At the HSE06 level, the nitrogen-decorated oxygen vacancy close to the a-Al2O3/bixbyite-In2O3(001) interface (4.7 Å into the bixbyite In2O3 from interface 1) (remark: one site in one model; one charge is only metastable; the passivant doesn't stay bonded at the defect; the defect moves or rebonds away from this site; includes a wider rearrangement of the stack; this method missed its lab check) shows a transition level above valence band of bixbyite In2O3 (+5/+4) of -0.21 eV.